Computed values

MgB₂TiO₆ in R3̄ by SevenNet-0 (machine-learned potential) → arithmetic mean of the Voigt and Reuss shear moduli 70.39 GPa, Young's modulus E in the Hill approximation 178.2 GPa, C11 291.9 GPa, C12 91.78 GPa, C13 63.67 GPa, C33 169.6 GPa
Zn₂InScO₅ in P6₃/mmc by SevenNet-l3i5 (machine-learned potential) → B0 138 GPa
Hf₂ZrSiO₈ in Cm, at p = 10 GPa by PBE → a-axis length 14.16 angstrom, b 3.187 angstrom, cell length c 6.144 angstrom, density 7.242 g/cc, average distance from each atom to its closest neighbor 1.876 angstrom, smallest first-neighbour distance of silicon 1.662 angstrom
cubic CsPbCl3 in Pm-3m by HSE06@PBE → calculated direct band gap 2.784 eV
Ba2ZrSi2O8 in P4bm, +3% biaxial strain in the (001) plane by PBE (remark: doubtful) → mh* (harmonic average over directions) 2.980 mₑ
InAlN2 in R3m, at 8 GPa by PET-OMat-S (machine-learned potential) → cell volume per atom 12.6 Å^3/atom
hcp Fe in P63/mmc by PBEsol → B0 325 GPa [expt.: Fe (bcc, Im-3m): bulk modulus 169.8 GPa]
VMoN2 in P-6m2, on the lattice of NbMoN2 by RPBE → D(E) averaged from about 0.2 eV below to about 0.2 eV above EF 0.726 states/eV per atom
Sn₃S₅Se in P3m1, uniaxial [0001] strain of +3%, laterally clamped by PBE+D3(BJ) → electron band mass 0.41 mₑ
TiMo₃Ge₈ in Pm by MS2 → D(E) averaged from about 0.4 eV below to about 0.4 eV above EF 0.356 states/eV per atom
ThSbSe in P4/nmm by optB88-vdW → D(E) averaged from about 0.2 eV below to about 0.2 eV above EF 0.462 states/eV per atom
GeSiO4 in C2, +1.5% uniaxial strain along [001] by rigid-ion Morse (force field) (remark: doubtful) → energy difference ΔE with respect to the unstrained lattice 0.496 meV per atom, σ (uniaxial, tension positive) 0.610 GPa